- ordered In₀.₅Al₁.₅O₃ (R-3): MACE-MPA-0 (machine-learned potential) heat of formation -2.7 eV per atom